Calculated properties

revTPSS predicts that PdPtNi2Ge2Si2 in Pm (remark: doubtful: it includes the strain energy of another functional's geometry) has an energy of mixing from PdNiGeSi and PtNiGeSi in the Pmn21 structure of 0.056 meV/atom.